crystal; symmetry; system; functional; computed electronic band gap [eV]
Sr2CuMn3P4; P-4m2; -; SOGGA11; 0.00
HInS; #6; uniaxial strain ∥ [001]: +1%; SCAN+rVV10; 1.96